Task: estimate the r²SCAN result for BCsLi2P2 (space group I4/mmm).
Answer: magnetic moment per atom 0.00 μB/atom

Q: What does r²SCAN give for B4Ga2O11Sr2 (space group C2)?
A: The magnetic moment per atom is 0.00 μB/atom.

Task: estimate the PBE result for AlCo2Nb2Sb (space group I-42d).
Answer: magnetic moment per atom 0.00 μB/atom

Q: What does r²SCAN+rVV10 give for LiO3V (space group C2/m)?
A: The magnetic moment per atom is 0.00 μB/atom.

Q: What does PBE give for K4HgBi2 (space group R-3m)?
A: The magnetic moment per atom is 0.00 μB/atom.

Task: estimate the r²SCAN+U result for F6FeK2Mg (space group Immm) (remark: the magnetic order is undecided).
Answer: magnetic moment per atom 0.00 μB/atom

Task: estimate the PBE result for Ir3V (space group P63/mmc).
Answer: magnetic moment per atom 0.00 μB/atom

Q: What does PBE give for Sr3SiO5 (space group I4/mcm)?
A: The magnetic moment per atom is 0.00 μB/atom.

Task: estimate the r²SCAN+U+rVV10 result for alpha-VO(SO4) (space group P4/n) (remark: the magnetic order is undecided).
Answer: magnetic moment per atom 0.14 μB/atom

Q: What does r²SCAN+rVV10 give for Au2GeSe4Sr (space group I222)?
A: The magnetic moment per atom is 0.00 μB/atom.

Task: estimate the r²SCAN result for Ruddlesden-Popper CdCl4Rb2.
Answer: magnetic moment per atom 0.00 μB/atom

Q: What does r²SCAN give for AlGeTi (space group Cmcm)?
A: The magnetic moment per atom is 0.00 μB/atom.